Calculated properties

## [In(NCS)(H$_2$O)$_5$]²⁺(aq), octahedral, singlet, ligand bound by 1 N; ligand, in any protonation state: thiocyanate
B3LYP-D4/C-PCM with no outer waters results
interatomic distance from In to the ligand's N donor atom: 2.094 Å
shortest In–O$_w$ bond distance: 2.218 Å
longest In–OH2 bond length: 2.225 Å